| Formula | Case | Method | Remark | Result |
|---|---|---|---|---|
| α-cristobalite SiO2(101) terminated by 4.9 non-geminal single silanol groups per nm² | reaction O-Sb(NMe2)2* + H2S → O-Sb(NMe2)(SH)* + HNMe2 (co-reactant's ligand exchange; following O-H* + Sb(NMe2)3 → O-Sb(NMe2)2* + HNMe2; the grafted Sb is bonded to one O of the surface), 1.63 nm² slab cell | transition-state theory on rev-vdW-DF2//r²SCAN+rVV10 | r2SCAN+rVV10 missed its lab check on barriers | common logarithm of the rate constant in s⁻¹ for the adsorbed reactant to cross the barrier at 300 °C 9.5; common logarithm of the rate constant in s⁻¹ for the adsorbed reactant to cross the barrier at 400 °C 9.8 |
| β-Si3N4(0001) with 6.0 NH2 and 6.0 NH per nm² | reaction N-Ta(NtBu)(NEt2)2* + N2H4 → N-Ta(NtBu)(NEt2)(NHNH2)* + HNEt2 (co-reactant's ligand exchange; following N-H* + Ta(NtBu)(NEt2)3 → N-Ta(NtBu)(NEt2)2* + HNEt2; the grafted Ta is bonded to one NH of the surface), 1.50 nm² cell | transition-state theory on HSE06-D3(BJ)//r²SCAN+rVV10 | r2SCAN+rVV10 missed its lab check on barriers; a higher saddle may lie on the way | lg(k/s⁻¹) for passage over the barrier from the adsorbed state at 300 °C 3.2; lg(k/s⁻¹) for passage over the barrier from the adsorbed state at 400 °C 4.4 |